Simulation summary

RPBE//rev-vdW-DF2 gives Ni(111) with adsorbed (CH$_3$)$_3$CNH$_2$ (remark: the same calculation in rev-vdW-DF2 missed its lab check) an E$_{ad}$ (negative = bound) of -0.20 eV and a formation energy w.r.t. CH$_4$(g) + NH$_3$(g) + H$_2$(g) of 3.12 eV.
transition-state theory with Eckart tunneling on PBE0-D3(BJ)//ωB97X-D3(BJ) predicts that the gas-phase formation of SiHCl$_2$CH$_2$CH$_3$ and Al(C$_2$H$_5$)$_2$Cl from SiHCl$_3$ and Al(C$_2$H$_5$)$_3$ via ligand exchange (remark: not checked against measurements) has a base-10 logarithm of the limiting high-pressure rate constant k$_∞$ in cm³ molecule⁻¹ s⁻¹ at 100 °C of -22.6, a base-10 logarithm of the limiting high-pressure rate constant k$_∞$ in cm³ molecule⁻¹ s⁻¹ at 200 °C of -21.2, a base-10 logarithm of the limiting high-pressure rate constant k$_∞$ in cm³ molecule⁻¹ s⁻¹ at 300 °C of -20.2 and a base-10 logarithm of the limiting high-pressure rate constant k$_∞$ in cm³ molecule⁻¹ s⁻¹ at 400 °C of -19.5.
r2SCAN + T-matrix and Boltzmann transport predicts that a Ge$_{P}$ center in zinc-blende BP [F$\bar{4}$3m, No. 216] (charge -1, no free-carrier scattering, 1e20 defects/cm³) (remark: this method missed its lab check on dopants that give free carriers) has a mean phonon-defect scattering rate at 1.5 THz (force-constant perturbation only) of 0.0019 ns⁻¹, a mean phonon-defect scattering rate at 2 THz (force-constant perturbation only) of 0.0059 ns⁻¹, a mean phonon-defect scattering rate at 3 THz (force-constant perturbation only) of 0.029 ns⁻¹, a mean phonon-defect scattering rate at 4 THz (force-constant perturbation only) of 0.11 ns⁻¹, a mean phonon-defect scattering rate at 6 THz (force-constant perturbation only) of 1.6 ns⁻¹ and a mean phonon-defect scattering rate at 8 THz (force-constant perturbation only) of 14 ns⁻¹.
transition-state theory on PBE0-D3(BJ) gives the gas-phase reaction Ge(dmap)2 + H2O → Ge(OH)(dmap) + Hdmap (dmap: 1-dimethylamino-2-propoxo) (remark: not checked against measurements; the barrier from the reactants' complex may be much higher) a log10 of the rate per molecule in s⁻¹ at a co-reactant partial pressure of 100 Pa and 200 °C of -3.1, a log10 of the rate per molecule in s⁻¹ at a co-reactant partial pressure of 100 Pa and 300 °C of -2.2 and a log10 of the rate per molecule in s⁻¹ at a co-reactant partial pressure of 100 Pa and 400 °C of -1.6.